DFT results

formula	space group	system	method	remark	result
HgCd<sub>3</sub>S<sub>4</sub>	P-43m	-	HSE06	-	theoretical bandgap energy 1.66 eV
LiSc<sub>4</sub>Se<sub>5</sub>	I4/m	-	r2SCAN	-	H adsorption energy (r2SCAN) -0.035 eV; r²SCAN adsorption energy of CO -0.81 eV; r²SCAN adsorption energy difference ΔE_H − ΔE_CO 0.77 eV
Cs<sub>2</sub>NaYCl<sub>6</sub> (111)	Fm-3m	-	HSE06, as a correction to r²SCAN+rVV10	about 1.4 eV more on a face of like energy	E<sub>vac</sub> − E<sub>VBM</sub> (HSE06) 6.87 eV; depth of the HSE06 conduction band minimum below the vacuum level 0.37 eV
Ca<sub>2</sub>Pt<sub>3</sub>O<sub>8</sub> (0001)	R-3m	-	r²SCAN+rVV10	-	VBM depth below vacuum 3.01 eV
EuZnGe	P6<sub>3</sub>/mmc	-	r²SCAN+rVV10, by a search for non-collinear orders	-	total magnetization from a noncollinear calculation 7.02 μB per formula unit
RaCa2Pt	Cmcm	-	r²SCAN+rVV10	-	shear modulus 12 GPa; elastic modulus 30 GPa
BaLa<sub>2</sub>PdO<sub>5</sub>	P4/mbm	ion: Cu, by: interstitial, directions: 1	a search for hops corrected in HSE06 (with a learned potential, which alone relaxed some or all structures)	-	HSE06 migration barrier of interstitial Cu along the lowest-energy path 0.802 eV
In2TeS2	Cmc21	-	r²SCAN+rVV10	-	ΔH<sub>f</sub> -0.60 eV per atom